r2SCAN meta-GGA predicts that LiF (space group Fm-3m) (under (111)[11-2] shear, all other stress components relaxed) has a volume change (at 1.4% shear strain) of 0.0 %, a volume change (at 3.5% shear strain) of 0.1 %, a volume change (at 7% shear strain) of 0.6 %, a volume change (at 10.5% shear strain) of 1.4 %, a volume change (at 14% shear strain) of 2.4 % and a volume change (at 17.5% shear strain) of 3.6 %.
LAK on r²SCAN geometries predicts that a Zn atom (bonded to 4 O at 1.98 to 1.99 Å) in amorphous indium-zinc oxide (1:2 In:Zn) (non-defective cell, melt-quench realization 7) (remark: such values missed their lab check; a learned potential made the glass; the sign means little, as η is near 1) has a quadrupole coupling C_Q of ⁶⁷Zn of 12.0 MHz.
HSE06 hybrid DFT predicts that a Si dangling bond (backed by two N and one O) with P in place of the Si near the interface of Si2N2O on Si(001) (3.4 Å into the amorphous Si2N2O from interface 2) (remark: one site in one model; not checked against measurements) has a passivation reaction energy (negative if exothermic) exchanging atoms with black P and Si (Fermi level at mid-gap of Si) of 1.83 eV.
TASK gives a Ga vacancy near the interface of SiO2 on GaN(1-100) (0.6 Å into the GaN from interface 2, at a site bonded to 3 N + 1 O) (remark: one site in one model; a metastable level in HSE06; a nearby site is lower; a lower state of another sort isn't counted; includes a wider rearrangement of the stack; not converged with the cell's size; the same calculation in HSE06 missed its lab check) a transition level above valence band of GaN (-1/-2) of 1.60 eV.